Crystal	Symmetry	Theory	Magnetic moment [μB per atom]
Mn$_{3}$AsN	P$\bar{4}$m2, No. 115	DFT (r2SCAN)	0.00
LiCuSb$_{2}$Te$_{4}$	R3m, No. 160	DFT (r2SCAN)	0.00